Simulation summary

r2SCAN predicts that the calcium hafnium oxide CaHfO (space group P3m1) has a formation energy of -2.11 eV/atom.
r2SCAN predicts that the copper gallium oxide Cu₃GaO₃ (space group P1) has a density of 6.68 g/cm³ and an energy above competing phases of 41 meV/atom.
r2SCAN predicts that VRu2B (space group Fm-3m) has a formation energy of -0.19 eV/atom.
r2SCAN predicts that diboron trioxide (space group Cmc2₁) has a formation energy of -2.51 eV/atom. In experiments on B2O3 (phase not stated), the formation enthalpy is -1273 kJ/mol (298 K).
r2SCAN+rVV10 predicts that RbAgPdSe2 (space group P21/m) has a shear modulus of 15 GPa and a Young's modulus of 40 GPa.
r2SCAN gives a (310) slab of Al₂CuPN₄ (space group Pnma) a surface energy of 1.86 J/m2.
r2SCAN gives Ca2WAl (space group Cmcm) (remark: the magnetic order is undecided) a largest atomic moment of 0.03 μB, a magnetisation of 0.01 T and a size of the spin polarisation at Fermi level of 2 %.
r2SCAN predicts that Th4CoPd14In (space group C2/m) has a magnetic moment of 0.00 μB/atom.
r2SCAN gives HfCrSn₂ intermetallic (space group Pmma) a density of 9.51 g/cm³, an energy above competing phases of 80 meV/atom, a cohesive energy of 4.21 eV/atom and a states at Fermi level of 0.31 per eV per atom.
r2SCAN gives LiSrP (space group P63/mmc) a calculated band gap of 1.74 eV.
r2SCAN+U gives strontium zincate (space group Pnma) a density of 5.59 g/cm³.
r2SCAN+rVV10 predicts that PdAs2S4 (space group P21/c) has a magnetic moment of 0.00 μB/atom.
r2SCAN gives a (100) slab of GaCuAs₂Se₂ (space group Cm) (remark: may be polar) a surface energy of 0.30 J/m2.
r2SCAN predicts that AuInSe2 (space group P42/m) has a magnetic moment of 0.00 μB/atom.
r2SCAN gives the tantalum iron silicide Ta₃Fe₂Si (space group Fd3̄m) a volume of 14.5 Å³/atom.
r2SCAN+U predicts that WMnBa₄LiTeO₁₂ (space group P3̄m1) has a calculated least direct gap of 1.90 eV.